First-principles data

Q: What does r2SCAN+rVV10 with HSE06 band edges give for interstitial Be in Cd3BeTe4 (P-43m) (in the growth that favours it most)?
A: The formation energy for E$_F$ in the middle of the band gap is 2.05 eV.

Task: estimate the DFT (r2SCAN) result for the F11 H2 K1 Ti2 (001) surface (P$\bar{1}$) (F-terminated, with K beneath, from the bulk band edges).
Answer: VBM depth below vacuum 9.91 eV